Calculated properties

compound; space group; system; functional; remark; substitution energy E_sub [eV]
TiV₂MoN₄ (titanium vanadium molybdenum nitride); P3m1; Ta-on-Mo substitution, substituted fraction x = 1/4; r²SCAN; -; -1.5
orthorhombic perovskite barium titanate; -; As-on-O substitution (next to 2 Ti), substituted fraction x = 1/24; LDA; doubtful: it includes the strain energy of another functional's geometry; 9.4
spinel ZnGa2O4; Fd-3m; As substituting for Ga, 1 in 8; HSE06; -; 4.1
intermetallic BaPdGa₆; P4/mmm; Li-on-Pd substitution, substituted fraction x = 1/4; r2SCAN+SOC; -; 1.4
Zn₃S₂Se; P6₃mc; Ga-on-Zn substitution (next to 3 S and 1 Se), substituted fraction x = 1/24; PET-OMAD-S (machine-learned potential); -; 0.9
Hf2NbC3; P-3m1; Sc substituting for Nb, 1 in 4; rev-vdW-DF2; doubtful: it includes the strain energy of another functional's geometry; -0.3
intermetallic Y₄Au₃Zn; P4/mmm; Mg-on-Zn substitution, substituted fraction x = 1/4; r²SCAN; -; 0.7
Nb₅Se₄ (niobium selenide); I4/m; S-on-Se substitution, substituted fraction x = 1/12; r2SCAN+SOC; doubtful: it includes the strain energy of another functional's geometry; -0.5
intermetallic ZrNi₂Al₅; C2/m; Sc-on-Zr substitution, substituted fraction x = 1/4; PET-OMat-S (machine-learned potential); -; 0.3
A15 SnMo₃; Pm3̄n; Ti-on-Sn substitution, substituted fraction x = 1/8; MACE-MPA-0 (machine-learned potential); -; -0.5
theta-alumina; -; Cr-on-Al substitution (6-fold site), substituted fraction x = 1/12; r2SCAN+rVV10; doubtful: it includes the strain energy of another functional's geometry; 2.3
HgZnTe₂ (mercury zinc telluride); P1; Cd-on-Zn substitution (site 1 of 3), substituted fraction x = 1/6; PET-OMAD-S+D3(BJ) (machine-learned potential); -; 0.1